{"compound": "Fe3Ga", "space_group": "Cmcm", "method": "GGA-PBEsol", "lattice constant a [angstrom]": 5.123, "lattice parameter b [angstrom]": 8.871, "lattice constant c [angstrom]": 4.140, "density [g/cm3]": 8.377, "average nearest-neighbor distance [angstrom]": 2.485, "mean bond length at the Ga site for 12-fold coordination [angstrom]": 2.570}
{"compound": "tetragonal Ga2SiS", "space_group": "I-42d, tetragonal", "method": "r²SCAN", "enthalpy of formation [eV per atom]": -0.34}
{"compound": "tetragonal Ga3Y4Mg", "space_group": "P4/mmm, tetragonal", "system": "Ag replacing Mg, site fraction 1/4", "method": "HSE", "DOS within ~0.4 eV of E_F [states/eV per atom]": 0.437}
{"compound": "tetragonal GaPdCoTi", "space_group": "I-4m2, tetragonal", "method": "r²SCAN", "DOS within ~0.4 eV of E_F [states/eV per atom]": 0.517}
{"compound": "tetragonal CaSrSO", "space_group": "I41md, tetragonal", "method": "SCAN", "calculated E_g [eV]": 3.06}
{"compound": "rhombohedral RuScSr2O6", "space_group": "R-3, rhombohedral", "system": "neutral missing Sr atom, 30-atom simulation cell, with respect to the elemental phases", "method": "r²SCAN", "remark": "not the ground state; doubtful", "defect formation energy [eV]": 8.48}
{"compound": "alpha-MgCl2", "space_group": "R-3m", "system": "sheet, 1 layer", "expt.": "bulk MgCl2 (R-3m): band gap 9.2 eV", "method": "HSE06+D3", "calculated lowest direct band-gap energy E_dir [eV]": 7.498, "harmonic average of the effective mass of holes over crystal directions [m_0]": 0.943}
{"compound": "monoclinic Ga2IrSr2", "space_group": "C2/m, monoclinic", "method": "DFT-LDA", "remark": "doubtful: it includes the strain energy of another functional's geometry", "enthalpy of formation [eV per atom]": -0.52}
{"compound": "tetragonal KRb4F5", "space_group": "I4/m, tetragonal", "system": "(110) slab, 12.4 Å thin film", "method": "r2SCAN+rVV10", "E_vac − E_VBM [eV]": 5.78}
{"compound": "orthorhombic PdPtSi2", "space_group": "Pmc21, orthorhombic", "method": "GGA-PBEsol", "remark": "without LO-TO splitting", "ω_max(Γ) [1/cm]": 393}
{"compound": "cubic SnNi7", "space_group": "Fm-3m, cubic", "system": "Pt replacing Ni (next to 12 Ni), site fraction 1/28", "method": "DFT-LDA", "DOS within ~0.4 eV of E_F [states/eV per atom]": 1.443, "spin polarization near E_F [%]": -24.17, "maximum spin magnetic moment on a single atom [μ_B]": 0.447}
{"compound": "tetragonal HfGeO4", "space_group": "P4/nbm, tetragonal", "system": "Ti replacing Hf, site fraction 1/8", "method": "DFT-LDA", "remark": "doubtful: it includes the strain energy of another functional's geometry", "substitution energy [eV]": 2.28}
{"compound": "D022 Al3Ti", "system": "Mo replacing Ti, site fraction 1/9", "method": "GGA-PBEsol", "substitution energy [eV]": 0.23}
{"compound": "Rh4Zn2SnSi", "space_group": "P4/mmm", "system": "Sb substituting for Sn, 1 in 4", "method": "HSE", "substitution energy [eV]": 0.42}
{"compound": "rhombohedral TaSe2", "space_group": "R-3m, rhombohedral", "method": "vdW-DF2", "DOS within ~0.2 eV of E_F [states/eV per atom]": 0.699, "mean carrier speed at the Fermi energy [10⁵ m/s]": 3.895}
{"compound": "orthorhombic HfCuKS3", "space_group": "Cmcm, orthorhombic", "system": "neutral Cu antisite on the Hf site, 36-atom simulation cell, with respect to the elemental phases", "method": "r²SCAN", "defect formation energy [eV]": 6.60}